| compound | space group | functional | remark | magnetic moment [μ_B/atom] |
|---|---|---|---|---|
| Li3Ce2Hg9 | P-4m2 | PBE | - | 0.00 |
| LuO4N | Pcca, orthorhombic | r2SCAN+D4 | - | 0.00 |
| SrKH3 | P4/nmm, tetragonal | PBE | - | 0.00 |
| (SBr2Cl)(SO3Cl) | P-1 | r2SCAN+D4 | - | 0.00 |
| MgMo2O7 (magnesium dimolybdate) | R-3m, rhombohedral | r2SCAN | - | 0.00 |
| HfZnN2 | P3m1, trigonal | PBEsol | - | 0.00 |
| Sn3Sc2Gd3 | P63/mcm, hexagonal | r2SCAN | - | 2.99 |
| CrOBr | Pmmn | r2SCAN+U+rVV10 | the magnetic order is undecided | 1.00 |
| ScGaTa2O8 | P-4m2 | HSE06 | - | 0.00 |
| CrSr2S3 | P4/nmm, tetragonal | r2SCAN | - | 0.00 |
| K2MoO2S2 | C2/m | PBE | - | 0.00 |
| Li2MgGeO4 (lithium magnesium germanate) | Imma, orthorhombic | r2SCAN | - | 0.00 |
| TiCaF4 | I41/amd, tetragonal | r2SCAN+U | - | 0.33 |
| RhH2 (rhodium dihydride) | Fm-3m, cubic | r2SCAN | - | 0.00 |
| BaAuAl2Ge | I4mm | PBE | - | 0.00 |
| RbTaO3 (rubidium tantalate) | Pm-3m, cubic | r2SCAN+rVV10 | - | 0.00 |
| ThHBr | R-3m, rhombohedral | r2SCAN+rVV10 | - | 0.00 |
| PdF2 | Immm | r2SCAN | - | 0.00 |
| Pd2Y3 | R-3, rhombohedral | PBEsol | - | 0.00 |
| CuMnO4H2 | Pm, monoclinic | r2SCAN+rVV10 | the magnetic order is undecided | 0.25 |
| LuO(OH) | Pnma | r2SCAN | - | 0.00 |
| PtTi3Zr2Sb3 | P63/mcm, hexagonal | r2SCAN+rVV10 | - | 0.00 |
| Tl2SiTeO6 | P-31c, trigonal | r2SCAN+rVV10 | - | 0.00 |
| Ca2P2Se6 | P21/c | r2SCAN | - | 0.00 |